At the rev-vdW-DF2 level, adsorbed H atom on MnP-structured RhSi(011) (setting b < a < c) with Si termination and a precoverage of 15.2 F per nm² (1.58 nm² cell) (remark: the surface itself rearranges; the layer rearranges into a lower form than its reference; an adsorbed state may be short-lived; the layer has a lower arrangement that the search missed; may include a further rebuilding of the surface; the layer is metastable) shows a net Bader charge on the adsorbate of -0.15 e, a work function change on adsorption of 0.02 eV and a highest harmonic wavenumber of the adsorbate of 1534 cm-1.

At the harmonic transition-state theory on r²SCAN+rVV10//rev-vdW-DF2 level, the reaction of adsorbed Ir(CH2CHCH2)(CO)3 with adsorbed O to give adsorbed Ir(CO)3 and adsorbed CH2CH(CH2)O on Ir(211) pre-covered with 7.7 O atoms per nm² (1.82 nm² cell) (remark: the same calculation in rev-vdW-DF2 missed its lab check on clean surfaces' barriers; an adsorbed state may be short-lived; it may split as it lands; an earlier saddle may be higher; may be too fast, as any rise to the separated fragments isn't counted) shows a log10 of the forward rate constant in s⁻¹ (200 °C, per site at unit coverages) of -0.6, a log10 of the forward rate constant in s⁻¹ (300 °C, per site at unit coverages) of 1.9 and a log10 of the forward rate constant in s⁻¹ (400 °C, per site at unit coverages) of 3.6.

According to r²SCAN+rVV10//rev-vdW-DF2, the CH3CH2CH3* → CH3CH2CH2* + H* step on the (001) face of Al/Cu-terminated η2-CuAl, indexed with b < c < a (remark: the same calculation in rev-vdW-DF2 missed its lab check) has an activation barrier from the adsorbed reactant of 1.45 eV and an energy of the transition state relative to the gas-phase reactant of 1.12 eV.

At the LAK on r²SCAN geometries level, hydrogen-doped anatase TiO2 (I41/amd), 0.781% O-site substitution, 4.6×10²⁰ cm⁻³ (periodic array of neutral dopants, at the undoped r2SCAN lattice, no spin-orbit coupling) (remark: not checked against measurements) shows a number of free electrons per dopant of 1.